First-principles data

the Rh₂YSi (10-12) surface (space group No. 194) was studied in r²SCAN+rVV10, where its surface formation energy equals 2.10 J/m^2.